Simulation summary

Task: estimate the r2SCAN+rVV10 result for the (100) surface of Rb2Pb2S3 (I213).
Answer: surface energy γ 0.40 J/m²